First-principles data

formula	system	functional	remark	O 1s core-level binding energy (CLBE, from the surface's pre-adsorption vacuum level, aligned to one measured peak) [eV]	O 1s BE shift from the substrate signal [eV]	initial-state contribution to the O 1s core-level shift relative to the substrate peak [eV]	core-hole screening contribution to the O 1s BE shift relative to the substrate signal [eV]
dried amorphous SiO2, with strained, exposed Si and 1.4 free OH per nm²	surface O atom (bonded to H and Si; donating an H bond to O; 0.8 Å below the adsorbate-free surface's top heavy atom) beside reacted BuPO3H2 (split into C4H10O3P (on Si) and H (on O)), coverage 0.69 per nm²	r2SCAN ΔSCF on r2SCAN+rVV10 geometries	its lab check passed, but had no case like this; one small patch, and a learned potential made the glass; the surface is metastable, as it has a lower form; other products may be lower	537.64	-0.53	-0.85	0.32